Relaxed structures from a DFT study of TiSi2 (P6222); C40 structure, in tension along [0001]

They can include metastable forms, forms that only their symmetry keeps from distorting, and reference structures, such as a clean host or a free molecule. Many lattices were held, and may come from another functional.

The crystal (TiSi2), relaxed in r2SCAN with its tensile strain held at 1% and its other strains free:
{"group": "P6_222", "cell": {"a": 4.701, "c": 6.625}, "sites": [["Si", "6j", 0.1616, 0.3232, 0.5], ["Ti", "3d", 0, 0.5, "1/6"]]}

The crystal (TiSi2), relaxed in r2SCAN with its tensile strain held at 2.5% and its other strains free:
{"group": "P6_222", "cell": {"a": 4.695, "c": 6.723}, "sites": [["Si", "6j", 0.1617, 0.3234, 0.5], ["Ti", "3d", 0, 0.5, "1/6"]]}

The crystal (TiSi2), relaxed in r2SCAN with its tensile strain held at 5% and its other strains free:
{"group": "P6_222", "cell": {"a": 4.687, "c": 6.887}, "sites": [["Si", "6j", 0.1619, 0.3237, 0.5], ["Ti", "3d", 0, 0.5, "1/6"]]}

The crystal (TiSi2), relaxed in r2SCAN with its tensile strain held at 7.5% and its other strains free:
{"group": "P6_222", "cell": {"a": 4.681, "c": 7.051}, "sites": [["Si", "6j", 0.1619, 0.3238, 0.5], ["Ti", "3d", 0, 0.5, "1/6"]]}

The crystal (TiSi2), relaxed in r2SCAN with its tensile strain held at 10% and its other strains free:
{"group": "P6_222", "cell": {"a": 4.675, "c": 7.215}, "sites": [["Si", "6j", 0.1619, 0.3239, 0.5], ["Ti", "3d", 0, 0.5, "1/6"]]}

The crystal (TiSi2), relaxed in r2SCAN with its tensile strain held at 12.5% and its other strains free:
{"group": "P6_222", "cell": {"a": 4.668, "c": 7.379}, "sites": [["Si", "6j", 0.162, 0.324, 0.5], ["Ti", "3d", 0, 0.5, "1/6"]]}

The crystal (TiSi2), relaxed in r2SCAN with its tensile strain held at 15% and its other strains free:
{"group": "P6_222", "cell": {"a": 4.663, "c": 7.543}, "sites": [["Si", "6j", 0.1619, 0.3238, 0.5], ["Ti", "3d", 0, 0.5, "1/6"]]}

The crystal (TiSi2), relaxed in r2SCAN with its tensile strain held at 17.5% and its other strains free:
{"group": "P6_222", "cell": {"a": 4.658, "c": 7.707}, "sites": [["Si", "6j", 0.1619, 0.3238, 0.5], ["Ti", "3d", 0, 0.5, "1/6"]]}

The crystal (TiSi2), relaxed in r2SCAN with its tensile strain held at 22.5% and its other strains free:
{"group": "P6_222", "cell": {"a": 4.635, "c": 8.035}, "sites": [["Si", "6j", 0.1623, 0.3247, 0.5], ["Ti", "3d", 0, 0.5, "1/6"]]}

The crystal (TiSi2), relaxed in r2SCAN with its tensile strain held at 25% and its other strains free:
{"group": "P6_222", "cell": {"a": 4.624, "c": 8.199}, "sites": [["Si", "6j", 0.1625, 0.325, 0.5], ["Ti", "3d", 0, 0.5, "1/6"]]}

The crystal (TiSi2), relaxed in r2SCAN with its tensile strain held at 20% and its other strains free:
{"group": "P6_222", "cell": {"a": 4.646, "c": 7.871}, "sites": [["Si", "6j", 0.1623, 0.3246, 0.5], ["Ti", "3d", 0, 0.5, "1/6"]]}

The crystal (TiSi2), relaxed in PBEsol with its tensile strain held at 1% and its other strains free:
{"group": "P6_222", "cell": {"a": 4.682, "c": 6.609}, "sites": [["Si", "6j", 0.1628, 0.3255, 0.5], ["Ti", "3d", 0, 0.5, "1/6"]]}

The crystal (TiSi2), relaxed in PBEsol with its tensile strain held at 2.5% and its other strains free:
{"group": "P6_222", "cell": {"a": 4.675, "c": 6.708}, "sites": [["Si", "6j", 0.1628, 0.3256, 0.5], ["Ti", "3d", 0, 0.5, "1/6"]]}

The crystal (TiSi2), relaxed in PBEsol with its tensile strain held at 5% and its other strains free:
{"group": "P6_222", "cell": {"a": 4.667, "c": 6.871}, "sites": [["Si", "6j", 0.1628, 0.3257, 0.5], ["Ti", "3d", 0, 0.5, "1/6"]]}

The crystal (TiSi2), relaxed in PBEsol with its tensile strain held at 7.5% and its other strains free:
{"group": "P6_222", "cell": {"a": 4.66, "c": 7.035}, "sites": [["Si", "6j", 0.1629, 0.3257, 0.5], ["Ti", "3d", 0, 0.5, "1/6"]]}

The crystal (TiSi2), relaxed in PBEsol with its tensile strain held at 10% and its other strains free:
{"group": "P6_222", "cell": {"a": 4.654, "c": 7.198}, "sites": [["Si", "6j", 0.1628, 0.3257, 0.5], ["Ti", "3d", 0, 0.5, "1/6"]]}

The crystal (TiSi2), relaxed in PBEsol with its tensile strain held at 12.5% and its other strains free:
{"group": "P6_222", "cell": {"a": 4.647, "c": 7.362}, "sites": [["Si", "6j", 0.1629, 0.3257, 0.5], ["Ti", "3d", 0, 0.5, "1/6"]]}

The crystal (TiSi2), relaxed in PBEsol with its tensile strain held at 15% and its other strains free:
{"group": "P6_222", "cell": {"a": 4.642, "c": 7.526}, "sites": [["Si", "6j", 0.1628, 0.3256, 0.5], ["Ti", "3d", 0, 0.5, "1/6"]]}

The crystal (TiSi2), relaxed in PBEsol with its tensile strain held at 17.5% and its other strains free:
{"group": "P6_222", "cell": {"a": 4.635, "c": 7.689}, "sites": [["Si", "6j", 0.1627, 0.3254, 0.5], ["Ti", "3d", 0, 0.5, "1/6"]]}

The crystal (TiSi2), relaxed in PBEsol with its tensile strain held at 22.5% and its other strains free:
{"group": "P6_222", "cell": {"a": 4.615, "c": 8.016}, "sites": [["Si", "6j", 0.163, 0.326, 0.5], ["Ti", "3d", 0, 0.5, "1/6"]]}

The crystal (TiSi2), relaxed in PBEsol with its tensile strain held at 25% and its other strains free:
{"group": "P6_222", "cell": {"a": 4.599, "c": 8.18}, "sites": [["Si", "6j", 0.1633, 0.3266, 0.5], ["Ti", "3d", 0, 0.5, "1/6"]]}

The crystal (TiSi2), relaxed in PBEsol with its tensile strain held at 20% and its other strains free:
{"group": "P6_222", "cell": {"a": 4.623, "c": 7.853}, "sites": [["Si", "6j", 0.1631, 0.3262, 0.5], ["Ti", "3d", 0, 0.5, "1/6"]]}

The crystal (TiSi2), relaxed in RPBE with its tensile strain held at 1% and its other strains free:
{"group": "P6_222", "cell": {"a": 4.75, "c": 6.692}, "sites": [["Si", "6j", 0.1619, 0.3239, 0.5], ["Ti", "3d", 0, 0.5, "1/6"]]}

The crystal (TiSi2), relaxed in RPBE with its tensile strain held at 2.5% and its other strains free:
{"group": "P6_222", "cell": {"a": 4.744, "c": 6.792}, "sites": [["Si", "6j", 0.162, 0.324, 0.5], ["Ti", "3d", 0, 0.5, "1/6"]]}

The crystal (TiSi2), relaxed in RPBE with its tensile strain held at 5% and its other strains free:
{"group": "P6_222", "cell": {"a": 4.735, "c": 6.958}, "sites": [["Si", "6j", 0.1622, 0.3243, 0.5], ["Ti", "3d", 0, 0.5, "1/6"]]}

The crystal (TiSi2), relaxed in RPBE with its tensile strain held at 7.5% and its other strains free:
{"group": "P6_222", "cell": {"a": 4.728, "c": 7.123}, "sites": [["Si", "6j", 0.1622, 0.3245, 0.5], ["Ti", "3d", 0, 0.5, "1/6"]]}

The crystal (TiSi2), relaxed in RPBE with its tensile strain held at 10% and its other strains free:
{"group": "P6_222", "cell": {"a": 4.721, "c": 7.289}, "sites": [["Si", "6j", 0.1622, 0.3244, 0.5], ["Ti", "3d", 0, 0.5, "1/6"]]}

The crystal (TiSi2), relaxed in RPBE with its tensile strain held at 12.5% and its other strains free:
{"group": "P6_222", "cell": {"a": 4.715, "c": 7.455}, "sites": [["Si", "6j", 0.1622, 0.3244, 0.5], ["Ti", "3d", 0, 0.5, "1/6"]]}

The crystal (TiSi2), relaxed in RPBE with its tensile strain held at 15% and its other strains free:
{"group": "P6_222", "cell": {"a": 4.71, "c": 7.62}, "sites": [["Si", "6j", 0.1621, 0.3243, 0.5], ["Ti", "3d", 0, 0.5, "1/6"]]}

The crystal (TiSi2), relaxed in RPBE with its tensile strain held at 17.5% and its other strains free:
{"group": "P6_222", "cell": {"a": 4.703, "c": 7.786}, "sites": [["Si", "6j", 0.1621, 0.3242, 0.5], ["Ti", "3d", 0, 0.5, "1/6"]]}

The crystal (TiSi2), relaxed in RPBE with its tensile strain held at 22.5% and its other strains free:
{"group": "P6_222", "cell": {"a": 4.681, "c": 8.117}, "sites": [["Si", "6j", 0.1626, 0.3251, 0.5], ["Ti", "3d", 0, 0.5, "1/6"]]}

The crystal (TiSi2), relaxed in RPBE with its tensile strain held at 25% and its other strains free:
{"group": "P6_222", "cell": {"a": 4.668, "c": 8.283}, "sites": [["Si", "6j", 0.1629, 0.3258, 0.5], ["Ti", "3d", 0, 0.5, "1/6"]]}

The crystal (TiSi2), relaxed in RPBE with its tensile strain held at 20% and its other strains free:
{"group": "P6_222", "cell": {"a": 4.692, "c": 7.951}, "sites": [["Si", "6j", 0.1624, 0.3249, 0.5], ["Ti", "3d", 0, 0.5, "1/6"]]}
